First-principles data

compound  method  closest C(ads)–Ru(surf) contact [Å]  longest intra-adsorbate C-C bond length [Å]
CCHCHC(C)CHC on Ru(0001)  rev-vdW-DF2  2.00  1.50